ordered Cs0.5K0.5AgO2 (space group C2), -3% equibiaxial strain in (001); r²SCAN; lowest zone-centre optic mode frequency (negative when imaginary): 55.17 cm^-1; average high-frequency dielectric constant: 3.829; mean long-wavelength refractive index: 1.957
NbTe2Br2 (space group P-1); SevenNet-l3i5+D3(BJ) (machine-learned potential) (remark: doubtful: it relaxed to a cell whose proportions differ from the given one's by over 8%); lowest zone-centre optic mode frequency (negative when imaginary): 48.74 cm^-1